Calculated properties

HSE06 + SOC run on YSc2N3 (P-3m1), electrons finished: Seebeck coefficient at 600 K (doping 1e+18 per cm³) = -540 μV/K, Seebeck coefficient at 600 K (doping 1e+19 per cm³) = -343 μV/K, Seebeck coefficient at 600 K (doping 1e+20 per cm³) = -160 μV/K, Seebeck coefficient at 600 K (doping 1e+21 per cm³) = -46 μV/K
HSE06 + SOC run on CsRb2PdF5 (P4/mbm), holes (remark: The holes are so heavy that they may hop rather than move in bands, which the calculation assumes) finished: Seebeck coefficient at 600 K (doping 1e+18 per cm³) = 840 μV/K, Seebeck coefficient at 600 K (doping 1e+19 per cm³) = 642 μV/K, Seebeck coefficient at 600 K (doping 1e+20 per cm³) = 443 μV/K, Seebeck coefficient at 600 K (doping 1e+21 per cm³) = 243 μV/K